Computed values

At the rVV10 level, Nb2CSe2 (C2/m) shows a theoretical band gap of 0.00 eV.
According to r2SCAN+rVV10, Vac_{Rb}× in Rb2MnF5 (P4/mmm) (32 atoms per supercell) (remark: doubtful) has a total spin moment m_s of the cell of 0.034 μB and a largest atomic spin magnetic moment of 3.180 μB.
At the r2SCAN level, the (010) face of AuGaTe3 (P-1) (t_film = 19.2 Å) shows a conduction band minimum below the vacuum level of 4.58 eV.
At the r2SCAN level, SrCa2Mg2Ga2 (R-3m) shows a V/N of 28.4 Å³ per atom.